According to ωB97M-V//r2SCAN+rVV10, α-cristobalite SiO2(101) (4.9 single silanols per nm²) with adsorbed SnCl2 (0.61 intact molecules per nm²) (remark: the same calculation in r2SCAN+rVV10 missed its lab check) has a ΔE_ads (negative means binding) of -1.08 eV.
According to HSE06-D3//r2SCAN+rVV10, hexafluoroacetylacetone (enol) adsorbed on hydroxylated α-Al2O3(0001), with 15.3 bridging OH per nm² (0.73 intact molecules per nm²) (remark: not checked against measurements; at best metastable, as a reacted form is lower in r2SCAN+rVV10) has a ΔE_ads (negative means binding) of -0.75 eV.
According to HSE06-D3//r2SCAN+rVV10, MgCp2 adsorbed on Si(100)-(2×1), with one Cl on each dimer atom (coverage 0.85 per nm², intact) (remark: not checked against measurements) has a ΔE_ads (negative means binding) of -0.51 eV.
At the rev-vdW-DF2//r2SCAN+rVV10 level, pyridine adsorbed on bare monoclinic HfO2(001) (coverage 0.95 per nm², intact) (remark: the surface is metastable, as it has a lower form; a bond of the surface opens) shows a ΔE_ads (negative means binding) of -1.86 eV.